CaCoO4Sn (Imma, orthorhombic)
functional: r2SCAN+U shifted to the HSE06 gap
refractive index at long wavelengths: 1.89
electronic permittivity: 3.56
refractive index at 589 nm: 1.92
birefringence at long wavelengths: 0.035
birefringence at 589 nm: 0.037
Abbe number: 33

C2Na3O6 (Pnnm, orthorhombic)
functional: r²SCAN
calculated whole band gap of the insulating spin: 6.09 eV

Y4Pd2Zn (R-3m)
functional: r²SCAN
wavelength (dip in reflectance): 400 nm
reflectance (dip in reflectance): 24 %

Sr2Te6Y3 (C2/m, monoclinic)
functional: r2SCAN+rVV10
reflectance (450 nm): 33 %
reflectance (550 nm): 24 %
reflectance (633 nm): 20 %
reflectance (650 nm): 20 %

Ce2Fe4O9Rb2 (Cmmm, orthorhombic)
functional: r2SCAN+U
calculated least direct gap: 0.25 eV

SrCuPdF6 (C2)
functional: r2SCAN+U
volume: 15.0 Å³ per atom

Ag2SrZn3 (P6/mmm, hexagonal)
functional: r²SCAN
unscreened plasma energy of free electrons: 6.61 eV
least unscreened plasma energy over polarisations: 6.21 eV
lowest plasmon: 9.16 eV
plasmonic quality −ε1/ε2 at 633 nm: 1.1
sunlight absorbed by an opaque piece: 23 %
daylight through a 10 nm film: 36 %

FeIr5 (P4/mmm)
functional: r²SCAN
electrons per atom (filled shells, Fe 3d): 6.5
band centre from the Fermi level (filled shells, Fe 3d): -3.62 eV
electrons per atom (filled shells, Ir 5d): 7.9
band centre from the Fermi level (filled shells, Ir 5d): -3.90 eV

GdO2SY (P3m1, trigonal)
functional: r²SCAN
electrons per atom (filled shells, Gd 5d): 1.4
band centre from the valence band top (filled shells, Gd 5d): -2.85 eV
electrons per atom (filled shells, Gd 4f): 7.1
band centre from the valence band top (filled shells, Gd 4f): -3.02 eV
electrons per atom (filled shells, Y 4d): 1.4
band centre from the valence band top (filled shells, Y 4d): -2.80 eV

SrScSn (Pnma)
functional: r²SCAN
magnetisation: 0.13 T
spin polarisation at Fermi level: 99 %

O2RaZn (P3121, trigonal)
functional: r²SCAN
electron density of states mass: 0.31 m_e
effective density of conduction states at 300 K: 4.3e+18 per cm³
distance to the next conduction band: 1.87 eV
hole mass: 3.3 m_e
hole density of states mass: 4.0 m_e
effective density of valence states at 300 K: 2e+20 per cm³

H2InRb (Pnma, orthorhombic)
functional: r2SCAN + spin-orbit coupling
valence spin splitting: 0.00 meV
valence spin splitting coefficient α: 0.00 eV Å
conduction spin splitting: 0.00 meV
conduction spin splitting coefficient α: 0.00 eV Å

Ca6Mg5Ga (Immm)
functional: r²SCAN
volume: 29.9 Å³ per atom

Sr2Pt3GaAl4 (P-4m2)
functional: r²SCAN
states at the Fermi level per eV per atom of its element (Sr 4d): 0.53
states at the Fermi level per eV per atom of its element (Pt 5d): 0.25
states at the Fermi level per eV per atom of its element (Ga 4s): 0.045
states at the Fermi level per eV per atom of its element (Ga 4p): 0.26
states at the Fermi level per eV per atom of its element (Al 3p): 0.52

NiSn2Sr (Pnma, orthorhombic)
functional: r²SCAN
calculated band gap with spin-orbit coupling: 0.00 eV

Au3Pd3Pt2 (Immm, orthorhombic)
functional: r²SCAN
interband ε2 (0.5 eV): 91
interband ε2 (0.75 eV): 54
interband ε2 (1 eV): 41
interband ε2 (1.25 eV): 31
interband ε2 (1.5 eV): 25
interband ε2 (2 eV): 17